[PBEsol] Lu2O3 (P-4m2): density = 9.156 g/cm³, mean distance to the nearest neighbour = 2.206 Å, lattice constant a = 3.669 Å, lattice constant c = 5.361 Å, mean distance from the Lu site to its 6 nearest neighbours = 2.238 Å [lab value: Lu2O3 (bcc, Ia-3): density = 9.42 g/cm³]
[PBEsol] MoPdGe (P4/nmm): density = 9.776 g/cm³, mean distance to the nearest neighbour = 2.568 Å, lattice constant a = 3.756 Å, lattice constant c = 6.621 Å, mean distance from the Mo site to its 12 nearest neighbours = 2.738 Å
[PBE] SiTa (I-4m2): density = 10.25 g/cm³, mean distance to the nearest neighbour = 2.540 Å, lattice constant a = 4.877 Å, lattice constant c = 2.847 Å, mean distance from the Ta site to its 6 nearest neighbours = 2.642 Å
[r2SCAN] Pb2ZrSnO6 (P4mm): density = 8.430 g/cm³, mean distance to the nearest neighbour = 2.141 Å, lattice constant a = 5.816 Å, lattice constant c = 4.194 Å, mean distance from the Zr site to its 6 nearest neighbours = 2.092 Å
[PBEsol] Ge2GaSb3Se8 (C222): density = 5.928 g/cm³, mean distance to the nearest neighbour = 2.715 Å, lattice constant a = 7.859 Å, lattice constant b = 10.95 Å, lattice constant c = 7.888 Å, mean distance from the Ga site to its 6 nearest neighbours = 2.693 Å
[PBE] Pb2BiTaO6 (I4/m): density = 9.709 g/cm³, mean distance to the nearest neighbour = 2.169 Å, lattice constant a = 5.961 Å, lattice constant c = 8.668 Å, mean distance from the Pb site to its 8 nearest neighbours = 2.816 Å
[PBEsol] HfSi3C3Sn (Cm): density = 6.303 g/cm³, mean distance to the nearest neighbour = 1.969 Å, lattice constant a = 14.31 Å, lattice constant b = 3.079 Å, lattice constant c = 5.324 Å, β of the conventional cell = 110.3 °
[PBEsol] Pb2TiSnO6 (Fm-3m): density = 8.799 g/cm³, mean distance to the nearest neighbour = 2.133 Å, lattice constant a = 7.995 Å, mean distance from the Pb site to its 12 nearest neighbours = 2.827 Å
[LDA] In4PAsSb2 (Fmm2): density = 5.638 g/cm³, mean distance to the nearest neighbour = 2.627 Å
[PBE] HfSn3Se8 (R-3m): density = 5.794 g/cm³, mean distance to the nearest neighbour = 2.723 Å, lattice constant a = 7.834 Å, lattice constant c = 18.87 Å, mean distance from the Se site to its 3 nearest neighbours = 2.744 Å
[PBEsol] Ag4Te3 (R-3m): density = 8.235 g/cm³, mean distance to the nearest neighbour = 2.846 Å, lattice constant a = 4.188 Å, lattice constant c = 32.43 Å, mean distance from the Te site to its first shell of neighbours = 2.882 Å
[PBE+D3(BJ)] ordered SnS1.25Se0.75 (Cm), 54% unlike-species pairs, Cm ordering: density = 5.093 g/cm³, mean distance to the nearest neighbour = 2.621 Å, lattice constant a = 24.42 Å, lattice constant b = 3.735 Å, lattice constant c = 6.455 Å, β of the conventional cell = 105.1 °
[PBE] Pd2CuSn (P3m1): density = 9.632 g/cm³, mean distance to the nearest neighbour = 2.665 Å, lattice constant a = 3.089 Å, lattice constant c = 8.241 Å, mean distance from the Pd site to its 12 nearest neighbours = 2.917 Å [lab value: Pd2CuSn (cabriite, Pmmm): density = 10.7 g/cm³ (calculated from measured cell, X-ray)]
[PBEsol] TiNbGe2 (Amm2): density = 7.334 g/cm³, mean distance to the nearest neighbour = 2.706 Å, lattice constant a = 8.407 Å, lattice constant b = 3.060 Å, mean distance from the Nb site to its 12 nearest neighbours = 2.862 Å
[PBEsol] AgBiSe2 (P3m1): density = 6.497 g/cm³, mean distance to the nearest neighbour = 2.648 Å, lattice constant a = 4.743 Å, lattice constant c = 6.228 Å, mean distance from the Bi site to its 4 nearest neighbours = 2.758 Å [lab value: AgBiSe2 (P-3m1): density = 7.95 g/cm³ (300 K, X-ray density)]
[PBE+D3(BJ)] BiAlO3 (R3m): density = 7.277 g/cm³, mean distance to the nearest neighbour = 2.097 Å, lattice constant a = 3.179 Å, lattice constant c = 22.21 Å, mean distance from the Bi site to its 4 nearest neighbours = 2.232 Å [lab value: BiAlO3 (perovskite, R3c): density = 8.201 g/cm³ (from unit-cell volume)]